Calculations on O interstitial near the amorphous Al2O3/amorphous In3GaZn2O8 interface (2.3 Å into the amorphous Al2O3 from interface 1, bonded to 2 O at charge +2, bonded to 1 Al + 1 In + 1 Zn at charge -2) with TASK (remark: one site in one model; the defect moves or rebonds away from this site; not converged with the cell's size; its depth differs with its charge; the same calculation in HSE06 missed its lab check) yield an effective correlation energy U_eff at charge state +1 of 0.33 eV. With HSE06 on r2SCAN geometries, we obtain for a Ga atom (bonded to 4 O; 3.30 Å from the defect) at an O vacancy (charge +2; the missing O was bonded to 1 In and 2 Ga; nearest metals Ga at 2.1 Å, Ga at 2.3 Å, In at 2.4 Å, Ga at 3.1 Å and Ga at 3.2 Å) in amorphous In-Ga oxide (In:Ga = 1:5) (remark: such values missed their lab check; a learned potential made the glass; includes a lasting rearrangement of the glass; the sign means little, as η is near 1) a C_Q(⁷¹Ga) of -19.6 MHz. Calculations on an O atom (bonded to 1 In and 2 Ga; 1.97 Å from the defect) at interstitial H (charge +1; as a hydroxyl; nearest metals Zn at 2.5 Å, Zn at 2.5 Å, Ga at 2.5 Å, In at 2.7 Å and In at 3.2 Å) in amorphous In-Ga-Zn-O (In:Ga:Zn = 2:1:2) with HSE06 on r2SCAN geometries (remark: such values missed their lab check; a learned potential made the glass) yield a ¹⁷O C_Q of 3.84 MHz. Calculations on the RhCl(CO)2···PH3 precursor complex on the gas-phase oxidative-addition pathway to RhH(PH2)Cl(CO)2 (singlet) with PBE0-D3(BJ)//ωB97X-D3(BJ) (remark: not checked against measurements) yield an enthalpy at 298 K with respect to the infinitely separated reactants of -147.2 kJ mol⁻¹. With HSE06, we obtain for an yttrium–nitrogen defect pair (Y_Al–N_i) in aluminum nitride (AlN) (charge +2, spin 1/2, about C1 symmetry, nucleus: Al with 4 N at 1.83 to 2.00 Å, 2.49 Å from the atom with the most spin) (remark: the isotropic part lacks core polarization) an isotropic hyperfine parameter a for ²⁷Al of 20.4 MHz and a ²⁷Al anisotropic hyperfine constant b (A∥ = a + 2b) of 4.59 MHz. With r2SCAN+rVV10, we obtain for the reaction Si-Si + HCl → Si-Cl + H-Si of one molecule with one Si-Si bond in Si52N56H16 model of Si-rich a-SiN:H with 13% hydrogen content (at one 2.41 Å bond picked as typical, with the attacked Si bonded to 1 H, 2 N and 1 Si, and the leaving Si to 3 N and 1 Si at angles of 107°, 110° and 111° to the bond) (remark: barely checked against measurements; the glass is a bond-switching model; other bonds change too; probably about 0.2 eV too low, to judge by coupled cluster on molecules) a transition-state energy relative to the gas-phase molecule and pristine glass of 2.26 eV and a ΔE‡ relative to the molecule's lowest minimum beside the bond of 0.70 eV. Calculations on Mg-Sn co-doped wurtzite GaN with 4.17% Mg and 4.17% Sn on the cation sites (stress-free, one quasi-random Ga44Mg2Sn2N48 cell, uniform polarization reversal through the layered hexagonal structure) with r2SCAN+rVV10 (remark: not checked against measurements) yield a polarization switching barrier of 450.3 meV per formula unit, a total energy change on polarization reversal with the dopant configuration frozen of 0.8 meV per formula unit and a Psp (half the switching charge along c) of 132.1 μC/cm². Calculations on Al on La's site next to interstitial H in hexagonal La2O3 in P-3m1 (charge 0, spin 1/2, about C1 symmetry, nucleus: O with 4 La at 2.33 to 2.39 Å, 2.39 Å from the atom with the most spin) with HSE06 (remark: this charge is never the stable one; the cell is far too small for this state) yield an oxygen-17 hyperfine interaction tensor eigenvalue closest to zero of 1.67 MHz, an intermediate-magnitude principal value of the ¹⁷O hyperfine tensor of 1.88 MHz, a ¹⁷O A-tensor eigenvalue of largest magnitude of -10.3 MHz and a core spin-polarisation contribution to A_iso(¹⁷O) of 2.80 MHz.